Simulation summary

According to r2SCAN meta-GGA, GeN32Sc35 in P4mm has a ρ of 4.26 g/cm³, a decomposition energy (negative if stable) of 40 meV per atom, an energy of cohesion of 6.44 eV atom⁻¹ and a DOS at the Fermi level of 0.14 per eV per atom.
At the DFT (PBEsol) level, Ta3AuC2 in P63/mmc shows a ρ of 15.78 g/cm³, a decomposition energy (negative if stable) of 38 meV per atom and a DOS at the Fermi level of 0.35 per eV per atom.